{"compound": "Rh₃Pd₂PtO₆", "space_group": "No. 12", "method": "r²SCAN+rVV10", "remark": "doubtful: it includes the strain energy of another functional's geometry", "formation energy [eV/atom]": -0.79}
{"compound": "SnCdHg3S5", "space_group": "R3m", "method": "HSE", "density [g/cm³]": 6.037, "mean distance to the nearest neighbour [Å]": 2.573, "lattice constant a [Å]": 4.194, "lattice constant c [Å]": 53.80, "mean distance from the Sn site to its 4 nearest neighbours [Å]": 2.815}
{"compound": "A15 V3Pt", "space_group": "Pm-3n", "system": "+2.4% biaxial strain in the (001) plane", "method": "HSE", "lowest optical phonon at the zone centre (negative if imaginary) [cm⁻¹]": 103.4}
{"compound": "LiSrSb", "space_group": "No. 187", "method": "TASK", "mean electron effective mass [m_e]": 0.63}
{"compound": "Ga₂AlP₃", "space_group": "No. 21", "method": "r²SCAN", "volume [Å³/atom]": 20.4}
{"compound": "tin telluride", "space_group": "No. 62", "system": "external pressure of 2 GPa", "method": "r²SCAN+SOC", "density of states within about 0.2 eV of the Fermi level [states/eV per atom]": 0.031}
{"compound": "RhCo₄", "space_group": "No. 166", "method": "DFT-LDA", "remark": "doubtful: it includes the strain energy of another functional's geometry", "formation energy [eV/atom]": 0.14}
{"compound": "Ag4ZnCuAl2", "space_group": "Cmmm", "method": "GGA-PBEsol", "remark": "without LO-TO splitting", "highest zone-center phonon frequency [cm-1]": 255}
{"compound": "erbium oxyfluoride", "space_group": "No. 129", "method": "PBEsol+SOC", "largest spin moment on one atom [μB]": 2.725, "largest orbital moment on one atom, in size [μB]": 3.132}
{"compound": "Cd4SSe3", "space_group": "I-42m", "method": "r²SCAN", "calculated band gap [eV]": 1.15}
{"compound": "Ba₃GeS₃O₂", "space_group": "No. 35", "method": "PBEsol+D3", "formation energy [eV/atom]": -2.09}
{"compound": "TaNbWRu", "space_group": "No. 99", "method": "OFR2", "density of states within about 0.2 eV of the Fermi level [states/eV per atom]": 0.440, "mean Fermi velocity [10⁵ m/s]": 3.785}
{"compound": "Sc₂InY₃N₆", "space_group": "No. 164", "method": "WC", "calculated band gap [eV]": 0.42}
{"compound": "IrRh₂P₃I₅Cl", "space_group": "No. 8", "method": "rVV10", "volume [Å³/atom]": 25.7}
{"compound": "RuGe", "space_group": "No. 221", "method": "PBEsol+DMFT", "largest lasting moment of a d shell in the paramagnet [μB]": 0.000, "largest instantaneous moment of a d shell [μB]": 1.442, "mass enhancement of the quasiparticles": 1.090}
{"compound": "Sn₂GePb₅", "space_group": "No. 6", "system": "(001)-plane biaxial strain: +3%", "method": "r²SCAN", "remark": "doubtful", "energy relative to the unstrained cell [meV/atom]": 13.63}
{"compound": "Sr₂CuIrIn₄", "space_group": "No. 38", "method": "r²SCAN", "remark": "without LO-TO splitting", "highest zone-center phonon frequency [cm-1]": 157}
{"compound": "Sc₃Ga₂Al₂N₇", "space_group": "No. 166", "system": "at the lattice parameters of Sc₃In₂Al₂N₇", "method": "HSE", "remark": "without LO-TO splitting", "highest zone-center phonon frequency [cm-1]": 704}
{"compound": "HfNb3Sn2", "space_group": "Amm2", "method": "optB86b-vdW", "calculated band gap [eV]": 0.00}
{"compound": "Na₂SiTeO₆", "space_group": "No. 146", "method": "r²SCAN+D3(BJ)", "formation energy [eV/atom]": -2.02}
{"compound": "TiTaPdAl₃", "space_group": "No. 38", "method": "HSEsol", "density of states within about 0.2 eV of the Fermi level [states/eV per atom]": 0.288}
{"compound": "Na₂AlGaS₄", "space_group": "No. 82", "method": "HSE", "mean electron effective mass [m_e]": 0.30}
{"compound": "barium fluoride", "space_group": "No. 189", "method": "GGA-PBEsol", "energy relative to the fluorite structure [meV/atom]": 36.93}
{"compound": "Ti₃NbAl₂C₂", "space_group": "No. 156", "method": "r²SCAN", "lowest optical phonon at the zone centre (negative if imaginary) [cm⁻¹]": 95.13}